{"formula": "WCo", "sg": "P63/mmc", "xc": "DFT (r2SCAN)", "a-axis lattice constant [angstrom]": 4.799, "c-axis lattice parameter [angstrom]": 7.735}
{"formula": "Rh5Co", "sg": "P-3m1", "xc": "DFT (r2SCAN)", "a-axis lattice constant [angstrom]": 2.672, "c-axis lattice parameter [angstrom]": 12.97, "mass per unit volume [g/cm3]": 11.87, "nearest-neighbor distance averaged over all atoms [angstrom]": 2.624, "minimum nearest-neighbour distance [angstrom]": 2.576}